| Formula | Symmetry | Functional | Formation energy [eV/atom] |
|---|---|---|---|
| PtVF8 | Pmna | r²SCAN+U+rVV10 | -2.2 |
| TiW18O38 | C2 | r²SCAN+U | -2.0 |
| Cs4MgSb2 | R-3m | r²SCAN+rVV10 | -0.6 |
| AlGe2Si2As | P3m1 | r²SCAN | -0.2 |